Simulation summary

| Compound | Space group | System | Functional | Result |
|---|---|---|---|---|
| manganese rhodium silicide MnRh2Si | #225 | - | SOGGA | density of electronic states g(E) within roughly 0.4 eV on either side of the Fermi level 0.537 states/eV per atom; spin polarisation in the vicinity of the Fermi level -7.15 %; largest on-site spin moment 3.590 μ_B; spin-orbit-induced magnetic anisotropy energy (positive for an easy axis) 0.000 meV atom⁻¹; uniaxial magnetocrystalline anisotropy constant K_u (positive for easy axis) 0.000 MJ/m³; element-resolved orbital moment for the most magnetic element 0.020 μ_B |
| IrAg2Zn5 intermetallic | #12 | - | DFT-r2SCAN | density of electronic states g(E) within roughly 0.4 eV on either side of the Fermi level 0.272 states/eV per atom |
| YLuAu6 intermetallic | #25 | - | r2SCAN+rVV10 | density of electronic states g(E) within roughly 0.4 eV on either side of the Fermi level 0.332 states/eV per atom; energy relative to the composition-weighted average of YAu3 and LuAu3 in their Pmmn forms 1.827 meV atom⁻¹ |
| PtCu3 intermetallic | #139 | Li on the Cu site (Li_Cu) (site 2 of 2), 1 in 24 | DFT-HSE06 | density of electronic states g(E) within roughly 0.4 eV on either side of the Fermi level 0.236 states/eV per atom |
| tantalum tungsten silicide TaWSi4 | #12 | neutral Si monovacancy (V_Si) (next to 5 Si, 2 Ta and 3 W), 36-atom cell | DFT-r2SCAN | density of electronic states g(E) within roughly 0.4 eV on either side of the Fermi level 0.305 states/eV per atom |
| Au3Cu8 | C2/m | neutral Au vacancy (next to 12 Cu), 33-atom cell | DFT-PBEsol | density of electronic states g(E) within roughly 0.4 eV on either side of the Fermi level 0.308 states/eV per atom |
| Y3Ag3Si2Ge | #157 | - | DFT (LDA) | density of electronic states g(E) within roughly 0.4 eV on either side of the Fermi level 0.204 states/eV per atom |
| Pt2Se3Te | #156 | neutral Se-on-Pt antisite defect (Se_Pt) (site 3 of 4), 36-atom cell | HISS | density of electronic states g(E) within roughly 0.4 eV on either side of the Fermi level 0.159 states/eV per atom |
| PdNi3Au3In3 | P3m1 | - | MS-B86bl | density of electronic states g(E) within roughly 0.4 eV on either side of the Fermi level 0.534 states/eV per atom |
| barium hafnium molybdenum oxide Ba3Hf2MoO9 | #164 | neutral Ba monovacancy (V_Ba) (site 2 of 2), 30-atom cell | BLYP | density of electronic states g(E) within roughly 0.4 eV on either side of the Fermi level 0.264 states/eV per atom; spin polarisation in the vicinity of the Fermi level 27.35 %; M_tot per cell 1.264 μ_B; largest on-site spin moment 0.982 μ_B |
| LaY4 | R-3m | neutral La interstitial, 35-atom cell | DFT-HSE06 | density of electronic states g(E) within roughly 0.4 eV on either side of the Fermi level 1.219 states/eV per atom |
| La4AgGa intermetallic | #124 | Hf on the La site (Hf_La), 1 in 16 | optB88-vdW | density of electronic states g(E) within roughly 0.4 eV on either side of the Fermi level 1.329 states/eV per atom |
| AgAl | P21/m | - | r2SCAN+rVV10 | density of electronic states g(E) within roughly 0.4 eV on either side of the Fermi level 0.219 states/eV per atom |
| niobium telluride Nb5Te | #65 | neutral Nb monovacancy (V_Nb) (site 3 of 3), 24-atom cell | DFT-PBEsol | density of electronic states g(E) within roughly 0.4 eV on either side of the Fermi level 0.887 states/eV per atom |
| L12 FePd3 | - | Ni on the Fe site (Ni_Fe), 25% Ni | WC | density of electronic states g(E) within roughly 0.4 eV on either side of the Fermi level 1.097 states/eV per atom; spin polarisation in the vicinity of the Fermi level -37.20 %; M_tot per cell 13.81 μ_B; largest on-site spin moment 3.291 μ_B |
| NiSn4 | P4/nbm | Al substituting for Sn, 6.25% Al | DFT-HSE06 | density of electronic states g(E) within roughly 0.4 eV on either side of the Fermi level 0.360 states/eV per atom |